Computed values

At the transition-state theory on ωB97M-V//r²SCAN+rVV10 level, tetrakis(dimethylamido)hafnium adsorbed on a full inhibitor layer of benzotriazole (bound by benzotriazole + OH* → C6H4N3* + H2O; 2.1 per nm²), less one molecule per cell, on a-SiO2 slab with 4.1 surface OH per nm² (lateral cell area: 1.45 nm²) (remark: not checked against measurements; one patch of a glass that a learned potential made; the reference layer relaxed to a lower form; the slab has a lower form; with estimated vibrations) shows an Arrhenius activation energy of molecular desorption at 250 °C of 1.03 eV, a log10 of the molecular desorption rate constant in s⁻¹ at 150 °C of 8.5, a log10 of the molecular desorption rate constant in s⁻¹ at 250 °C of 10.9 and a log10 of the molecular desorption rate constant in s⁻¹ at 350 °C of 12.5.